Computed values

## zincblende MgSe
r2SCAN, without spin-orbit coupling, at 300 K results
m*_DOS,e: 0.22 m_e
hole DOS mass: 4.94 m_e

## Lu₂GeI₂ (R3̄m, no. 166)
r²SCAN results
m*_DOS,e: 1.90 m_e
hole DOS mass: 2.06 m_e
minimum energy separation to the next conduction band for states near the CBM: 2.45 eV
minimum directional electron effective mass: 0.25 m_e
effective electron mass mn* in the direction of largest mass: 10.74 m_e
abs(Ec↑ − Ec↓): 0.00 eV

## BaSrNBr (R-3m)
a calculation of effective masses (r2SCAN on HSE06's structure, without spin-orbit coupling) results
m*_DOS,e: 1.40 m_e
hole DOS mass: 10.57 m_e
⟨mh*⟩: 6.47 m_e
minimum energy separation to the next conduction band for states near the CBM: 0.30 eV
minimum directional electron effective mass: 0.56 m_e
effective electron mass mn* in the direction of largest mass: 0.68 m_e

## Ag₂ZnSiO₄ (Pc, no. 7)
r2SCAN, without spin-orbit coupling, at 300 K results
m*_DOS,e: 0.35 m_e
hole DOS mass: 12.77 m_e

## MgPo (F-43m)
r²SCAN results
m*_DOS,e: 0.12 m_e
hole DOS mass: 3.05 m_e
minimum energy separation to the next conduction band for states near the CBM: 3.78 eV
minimum directional electron effective mass: 0.12 m_e
effective electron mass mn* in the direction of largest mass: 0.12 m_e
abs(Ec↑ − Ec↓): 0.00 eV

## hexagonal YGaO₃ (P6₃cm, no. 185)
r²SCAN results
m*_DOS,e: 0.41 m_e
hole DOS mass: 13.33 m_e
minimum energy separation to the next conduction band for states near the CBM: 0.94 eV
minimum directional electron effective mass: 0.39 m_e
effective electron mass mn* in the direction of largest mass: 0.46 m_e
abs(Ec↑ − Ec↓): 0.00 eV

## CaZnO₂ (Pnma, no. 62)
r²SCAN results
m*_DOS,e: 0.37 m_e
hole DOS mass: 4.57 m_e
minimum energy separation to the next conduction band for states near the CBM: 1.17 eV
minimum directional electron effective mass: 0.34 m_e
effective electron mass mn* in the direction of largest mass: 0.43 m_e
abs(Ec↑ − Ec↓): 0.00 eV

## CaReN₃ (C2/c, no. 15)
r²SCAN results
m*_DOS,e: 4.02 m_e
hole DOS mass: 3.17 m_e
minimum energy separation to the next conduction band for states near the CBM: 0.01 eV
minimum directional electron effective mass: 1.42 m_e
effective electron mass mn* in the direction of largest mass: 4.45 m_e
abs(Ec↑ − Ec↓): 0.00 eV

## Ca₂BeN₂ (I4/mmm, no. 139)
r²SCAN results
m*_DOS,e: 0.36 m_e
hole DOS mass: 2.99 m_e
minimum energy separation to the next conduction band for states near the CBM: 1.47 eV
minimum directional electron effective mass: 0.28 m_e
effective electron mass mn* in the direction of largest mass: 0.43 m_e
abs(Ec↑ − Ec↓): 0.00 eV

## Mg₂NbN₃ (C2/m, no. 12)
a calculation of effective masses (r2SCAN on HSE06's structure, without spin-orbit coupling) results
m*_DOS,e: 0.51 m_e
hole DOS mass: 1.32 m_e
⟨mh*⟩: 0.78 m_e
minimum energy separation to the next conduction band for states near the CBM: 1.07 eV
minimum directional electron effective mass: 0.33 m_e
effective electron mass mn* in the direction of largest mass: 1.29 m_e

## Mg₂Te₃O₈ (C2/c, no. 15)
r2SCAN, without spin-orbit coupling, at 300 K results
m*_DOS,e: 2.50 m_e
hole DOS mass: 3.71 m_e

## CaGe₄O₉ (P321, no. 150)
r²SCAN results
m*_DOS,e: 0.39 m_e
hole DOS mass: 10.48 m_e
minimum energy separation to the next conduction band for states near the CBM: 1.69 eV
minimum directional electron effective mass: 0.37 m_e
effective electron mass mn* in the direction of largest mass: 0.41 m_e
abs(Ec↑ − Ec↓): 0.00 eV

## SrY₂Se₄ (Pnma, no. 62)
r2SCAN+rVV10 results
m*_DOS,e: 0.61 m_e
hole DOS mass: 1.18 m_e
minimum energy separation to the next conduction band for states near the CBM: 0.22 eV
minimum directional electron effective mass: 0.30 m_e
effective electron mass mn* in the direction of largest mass: 1.16 m_e
abs(Ec↑ − Ec↓): 0.00 eV

## Sc₃In₅O₁₂ (Ia3̄d, no. 230)
r²SCAN results
m*_DOS,e: 0.32 m_e
hole DOS mass: 9.05 m_e
minimum energy separation to the next conduction band for states near the CBM: 1.45 eV
minimum directional electron effective mass: 0.33 m_e
effective electron mass mn* in the direction of largest mass: 0.33 m_e
abs(Ec↑ − Ec↓): 0.00 eV

## AsTeSe₂ (P1, no. 1)
a calculation of effective masses (r2SCAN on HSE06's structure, without spin-orbit coupling) results
m*_DOS,e: 2.70 m_e
hole DOS mass: 5.38 m_e
⟨mh*⟩: 2.96 m_e
minimum energy separation to the next conduction band for states near the CBM: 0.17 eV
minimum directional electron effective mass: 0.60 m_e
effective electron mass mn* in the direction of largest mass: 5.65 m_e

## LiBC4N4 (P-43m)
a calculation of effective masses (r2SCAN on HSE06's structure, without spin-orbit coupling) results
m*_DOS,e: 8.84 m_e
hole DOS mass: 20.62 m_e
⟨mh*⟩: 7.02 m_e
minimum energy separation to the next conduction band for states near the CBM: 0.00 eV
minimum directional electron effective mass: 3.37 m_e
effective electron mass mn* in the direction of largest mass: 3.37 m_e

## ScInSe₃ (Cmc2₁, no. 36)
r2SCAN+rVV10 results
m*_DOS,e: 2.21 m_e
hole DOS mass: 1.26 m_e
minimum energy separation to the next conduction band for states near the CBM: 0.00 eV
minimum directional electron effective mass: 0.25 m_e
abs(Ec↑ − Ec↓): 0.00 eV
vertical energy gap from the conduction band edge to the next band up: 0.00 eV

## RbCaF₃ (Pm3̄m, no. 221)
r²SCAN results
m*_DOS,e: 0.51 m_e
hole DOS mass: 17.36 m_e
minimum energy separation to the next conduction band for states near the CBM: 2.17 eV
minimum directional electron effective mass: 0.52 m_e
effective electron mass mn* in the direction of largest mass: 0.52 m_e
abs(Ec↑ − Ec↓): 0.00 eV

## tetragonal PbBi₂Nb₂O₉
a calculation of effective masses (r2SCAN on HSE06's structure, without spin-orbit coupling) results
m*_DOS,e: 1.62 m_e
hole DOS mass: 2.43 m_e
⟨mh*⟩: 0.85 m_e
minimum energy separation to the next conduction band for states near the CBM: 0.00 eV
minimum directional electron effective mass: 0.32 m_e
abs(Ec↑ − Ec↓): 0.00 eV

## Ba₃MoO₆ (P2₁/c, no. 14)
a calculation of effective masses (r2SCAN on HSE06's structure, without spin-orbit coupling) results
m*_DOS,e: 1.10 m_e
hole DOS mass: 9.44 m_e
⟨mh*⟩: 4.62 m_e
minimum energy separation to the next conduction band for states near the CBM: 0.00 eV
minimum directional electron effective mass: 0.77 m_e
effective electron mass mn* in the direction of largest mass: 1.50 m_e

## Sr₃P₂O₂S₆ (C2/m, no. 12)
a calculation of effective masses (r2SCAN on HSE06's structure, without spin-orbit coupling) results
m*_DOS,e: 1.12 m_e
hole DOS mass: 3.04 m_e
⟨mh*⟩: 1.38 m_e
minimum energy separation to the next conduction band for states near the CBM: 0.73 eV
minimum directional electron effective mass: 0.43 m_e
effective electron mass mn* in the direction of largest mass: 5.49 m_e

## cubic pyrochlore Sc₂Ge₂O₇
r²SCAN results
m*_DOS,e: 7.07 m_e
hole DOS mass: 10.67 m_e
minimum energy separation to the next conduction band for states near the CBM: 0.00 eV
minimum directional electron effective mass: 2.39 m_e
effective electron mass mn* in the direction of largest mass: 2.39 m_e
abs(Ec↑ − Ec↓): 0.00 eV

## YMoN3 (C2/c)
r2SCAN+rVV10 results
m*_DOS,e: 3.66 m_e
hole DOS mass: 1.21 m_e
minimum energy separation to the next conduction band for states near the CBM: 0.00 eV
minimum directional electron effective mass: 1.05 m_e
effective electron mass mn* in the direction of largest mass: 4.51 m_e
abs(Ec↑ − Ec↓): 0.00 eV

## MgHgO₂ (R3̄m, no. 166)
a calculation of effective masses (r2SCAN on HSE06's structure, without spin-orbit coupling) results
m*_DOS,e: 1.96 m_e
hole DOS mass: 4.60 m_e
⟨mh*⟩: 2.11 m_e
minimum energy separation to the next conduction band for states near the CBM: 2.79 eV
minimum directional electron effective mass: 0.37 m_e
effective electron mass mn* in the direction of largest mass: 1.29 m_e